First-principles data

hydroxylated monoclinic HfO2(001), with 7.6 bridging OH per nm², N atom (in C6H18N3Sn; bonded to 2 C and Sn, and to Hf of the surface) of the adsorbed product of the step O-H* + Sn(NMe2)4 → O-Sn(NMe2)3* + HNMe2, coverage 0.95 per nm²; r²SCAN+rVV10 (remark: the product may have lower forms); shortest N–C bond length 1.47 angstrom; maximum bond distance r_max(N–C) 1.48 angstrom; N–Sn bond length 2.14 angstrom; r(N_ads–Hf_surf) 2.48 angstrom; height z (z = 0 at the top heavy atom of the adsorbate-free surface) 1.3 angstrom
α-cristobalite SiO2(101) with 4.9 single silanols per nm², N atom (in C6H17N2OZr; bonded to 2 C and Zr; one of 2 alike) of the adsorbed product of the step O-Zr(NEtMe)3* + H2O → O-Zr(NEtMe)2(OH)* + HNEtMe (earlier: Zr(NEtMe)4 binds at O-H and loses NEtMe as HNEtMe), coverage 0.61 per nm²; r²SCAN+rVV10 (remark: the product may have lower forms); shortest N–C bond length 1.44 angstrom; maximum bond distance r_max(N–C) 1.46 angstrom; N–Zr bond length 2.03 angstrom; height z (z = 0 at the top heavy atom of the adsorbate-free surface) 2.6 angstrom
H_fcc/Ru(0001) at θ_H = 1, N atom (in C8H25N4Ti, which has no bond to the surface; bonded to 2 C and Ti; one of 3 alike) of reacted Ti(NMe2)4 (turned into C8H25N4Ti (with H from the slab, with no bond to the surface)), areal coverage of 0.99 per square nanometer; r²SCAN+rVV10 (remark: other products may be lower); shortest N–C bond length 1.44 angstrom; maximum bond distance r_max(N–C) 1.45 angstrom; N–Ti bond length 1.87 angstrom; height z (z = 0 at the top heavy atom of the adsorbate-free surface) 5.0 angstrom